Computed values

Ti₂PtNiCu₂Al₂ [P4̄m2] was studied in SCAN (remark: doubtful: the average over energy may be far from the value at the Fermi level itself, and can even change the other way), where its average DOS within approximately ±0.2 eV of the Fermi level equals 0.426 states/eV per atom.
Sc₃GeSe₂ [Immm] was studied in DFT-PBEsol, where its average DOS within approximately ±0.2 eV of the Fermi level equals 0.329 states/eV per atom, its G_Hill equals 55.48 GPa, its VRH Young's modulus equals 137.1 GPa, its ν_VRH equals 0.235, its vL (polycrystal) equals 5.614 km s⁻¹ and its isotropic aggregate VS equals 3.303 km s⁻¹.
Within DFT (LDA), ZrCo₂As₂ [I4/mmm] is found to have an average DOS within approximately ±0.2 eV of the Fermi level of 0.508 states/eV per atom, a spin polarisation near the Fermi level of -18.21 % and a max. atomic spin moment ms of 0.596 μ_B.
Within DFT-HSE06, Y₂PtNi [P4/mmm] is found to have an average DOS within approximately ±0.2 eV of the Fermi level of 0.484 states/eV per atom, a G_Hill of 39.40 GPa, a VRH Young's modulus of 104.3 GPa, a C11 of 164.8 GPa, a C12 of 63.72 GPa and a C13 of 66.19 GPa.
NbZrN [P4/nmm] (on the lattice of NbMoN) was studied in DFT-HSE06, where its average DOS within approximately ±0.2 eV of the Fermi level equals 0.345 states/eV per atom.
Within DFT-HSE06, Heusler MnCo2Si [Fm-3m] (-1% biaxial strain in the (001) plane) is found to have an average DOS within approximately ±0.2 eV of the Fermi level of 0.215 states/eV per atom, a spin polarisation near the Fermi level of 61.02 %, a max. atomic spin moment ms of 3.454 μ_B, a strain energy per atom of 2.504 meV per atom and a mean in-plane normal stress in the tension-positive convention of -3.497 GPa. As measured, unstrained MnCo2Si (Heusler, Fm-3m) has an ordered moment of 3.57 μB (for Mn).
Lu2InSe [R-3m] (on the lattice of Sc2InSe) was studied in r2SCAN+SOC, where its average DOS within approximately ±0.2 eV of the Fermi level equals 0.394 states/eV per atom and its mean carrier speed at the Fermi energy equals 5.714 10⁵ m/s.
Ga₃AlN₂P₂ [P3m1] (uniaxial [112̄0] strain of +0.75%) was studied in DFT (LDA), where its average DOS within approximately ±0.2 eV of the Fermi level equals 0.089 states/eV per atom.
Within r2SCAN+SOC, Au₃In₂Sn [R32] is found to have an average DOS within approximately ±0.2 eV of the Fermi level of 0.380 states/eV per atom.
V₂AgPd₅ [I4/mmm] (using the V₂NiPd₅ cell parameters) was studied in DFT-r2SCAN, where its average DOS within approximately ±0.2 eV of the Fermi level equals 0.561 states/eV per atom, its spin polarisation near the Fermi level equals 76.20 % and its max. atomic spin moment ms equals 1.859 μ_B.
ErCu₄In [F4̄3m] was studied in WC (remark: doubtful: differences from other cells or methods may come from unequal k-meshes, smearings or other settings), where its average DOS within approximately ±0.2 eV of the Fermi level equals 3.132 states/eV per atom and its spin polarisation near the Fermi level equals -89.06 %.
AgIr₂Sn₂ [P3̄m1] was studied in r2SCAN+SOC, where its average DOS within approximately ±0.2 eV of the Fermi level equals 0.494 states/eV per atom.
Within SCAN, PdNiIn₂ [Fm3̄m] is found to have an average DOS within approximately ±0.2 eV of the Fermi level of 0.387 states/eV per atom and a mean carrier speed at the Fermi energy of 9.045 10⁵ m/s.
TiGeSi [P4/mmm] was studied in DFT-r2SCAN, where its average DOS within approximately ±0.2 eV of the Fermi level equals 0.720 states/eV per atom, its ħω_p (directional average) equals 5.489 eV, its ħω_p,ab equals 5.556 eV, its Drude ħω_p (c-axis component) equals 5.350 eV, its orientation-averaged ρλ product equals 9.350 10⁻¹⁶ Ω m² and its product of resistivity and electron mean free path in the ab plane equals 9.167 10⁻¹⁶ Ω m².
Y₂SnS [R3̄m] was studied in HSEsol, where its average DOS within approximately ±0.2 eV of the Fermi level equals 0.572 states/eV per atom, its mean carrier speed at the Fermi energy equals 4.505 10⁵ m/s, its G_Hill equals 17.69 GPa, its VRH Young's modulus equals 49.29 GPa, its C11 equals 95.45 GPa and its C12 equals 54.14 GPa.
Ni₂CoIn₃ [Cmmm] was studied in r2SCAN+rVV10, where its average DOS within approximately ±0.2 eV of the Fermi level equals 0.558 states/eV per atom.
Within r2SCAN+SOC, CaZnGa₃ [I4̄m2] is found to have an average DOS within approximately ±0.2 eV of the Fermi level of 0.193 states/eV per atom.
Within DFT-HSE06, ScIr₂AuB₂ [Cmmm] is found to have an average DOS within approximately ±0.2 eV of the Fermi level of 0.233 states/eV per atom.
LaPtAl₃ [I4mm] was studied in vdW-DF3-opt1, where its average DOS within approximately ±0.2 eV of the Fermi level equals 0.521 states/eV per atom.
Within DFT (LDA), L10 MnRh is found to have an average DOS within approximately ±0.2 eV of the Fermi level of 0.788 states/eV per atom, a mean carrier speed at the Fermi energy of 4.135 10⁵ m/s, a spin polarisation near the Fermi level of 64.00 % and a max. atomic spin moment ms of 3.177 μ_B. As measured, MnRh (P4/mmm) has an ordered moment of 2.3 μB (tetragonal CuAu (L1_0) type, for Mn, 77 K, neutron diffraction).
Within DFT (LDA), SrIrAl₄Si₂ [P4/mmm] (using the CaIrAl₄Si₂ cell parameters) is found to have an average DOS within approximately ±0.2 eV of the Fermi level of 0.200 states/eV per atom.
Within AM05, ZrNbRu₂ [Fm3̄m] is found to have an average DOS within approximately ±0.2 eV of the Fermi level of 0.916 states/eV per atom and a mean carrier speed at the Fermi energy of 3.650 10⁵ m/s.
MgCoNi₂C [P4/mmm] was studied in DFT-HSE06, where its average DOS within approximately ±0.2 eV of the Fermi level equals 0.245 states/eV per atom.
Within WC, AlCoRhNi [Pmmm] is found to have an average DOS within approximately ±0.2 eV of the Fermi level of 1.315 states/eV per atom, a mean carrier speed at the Fermi energy of 2.223 10⁵ m/s, a spin polarisation near the Fermi level of -39.38 % and a max. atomic spin moment ms of 1.393 μ_B.
Within DFT-PBEsol, Mo₂IrZn [P4/mmm] (using the Fe₂IrZn cell parameters) is found to have an average DOS within approximately ±0.2 eV of the Fermi level of 0.698 states/eV per atom and a mean carrier speed at the Fermi energy of 4.548 10⁵ m/s.
Within BEEF-vdW, VAu [P2₁/m] is found to have an average DOS within approximately ±0.2 eV of the Fermi level of 1.038 states/eV per atom and a mean carrier speed at the Fermi energy of 2.910 10⁵ m/s.
Within DFT-PBEsol, Sc₃MgIn₂ [P4/mmm] is found to have an average DOS within approximately ±0.2 eV of the Fermi level of 0.751 states/eV per atom, a G_Hill of 31.14 GPa, a VRH Young's modulus of 80.80 GPa, a C11 of 78.56 GPa, a C12 of 57.34 GPa and a C13 of 61.89 GPa.
Within DFT-HSE06, MgScTi [P3m1] is found to have an average DOS within approximately ±0.2 eV of the Fermi level of 0.666 states/eV per atom, a mean carrier speed at the Fermi energy of 2.298 10⁵ m/s, a G_Hill of 41.80 GPa, a VRH Young's modulus of 102.7 GPa, a C11 of 132.5 GPa and a C12 of 43.81 GPa.
Within DFT-HSE06, TiGe2 [I4/mmm] (on the lattice of MoGe2) is found to have an average DOS within approximately ±0.2 eV of the Fermi level of 0.661 states/eV per atom and a mean carrier speed at the Fermi energy of 5.747 10⁵ m/s.
Within DFT-r2SCAN, TaZr₃C₂N₂ [Cmmm] is found to have an average DOS within approximately ±0.2 eV of the Fermi level of 0.283 states/eV per atom.
hcp Ti was studied in DFT-r2SCAN, where its average DOS within approximately ±0.2 eV of the Fermi level equals 0.932 states/eV per atom and its mean carrier speed at the Fermi energy equals 3.113 10⁵ m/s.
AuB₃ [P6̄m2] was studied in DFT-r2SCAN, where its average DOS within approximately ±0.2 eV of the Fermi level equals 0.043 states/eV per atom, its ħω_p (directional average) equals 3.469 eV, its ħω_p,ab equals 3.340 eV, its Drude ħω_p (c-axis component) equals 3.713 eV, its orientation-averaged ρλ product equals 40.82 10⁻¹⁶ Ω m² and its product of resistivity and electron mean free path in the ab plane equals 44.47 10⁻¹⁶ Ω m².